| Crystal | Theory | Remark | net spin moment [μ_B/atom] |
|---|---|---|---|
| antiperovskite PbBa₃N | r²SCAN+rVV10 | the magnetic order is undecided | 0.17 |